DFT results

Ru4Al3B2 in P4/mmm, tetragonal by r2SCAN -> bulk modulus 241 GPa